Within rev-vdW-DF2, Al/Sc-terminated Al₃Sc(111) with adsorbed Al(C₂H₅)Cl₂ is found to have a longest Al-Cl bond length in the adsorbate of 2.40 angstrom.